DFT results

MACE-MPA-0 (machine-learned potential) run on NiCu₅ in C2/m, (010) face, film thickness 5.4 Å finished: γ_surf = 1.53 J m-2
PBEsol run on bcc elemental iron, (001) face, film thickness 9.8 Å finished: γ_surf = 3.04 J m-2; vs measured: Fe (δ, Im-3m): mean surface energy 2.22 J/m² (high temperature, printed temperature unit doubtful)
PBE run on Mg2ZnPd in Fm-3m, (110) surface, 4.6 Å film finished: γ_surf = 0.85 J m-2
PBE run on TaNb₂N₃ in Cm, (010) face, film thickness 5.9 Å (remark: doubtful: it includes the strain energy of another functional's geometry) finished: γ_surf = 2.98 J m-2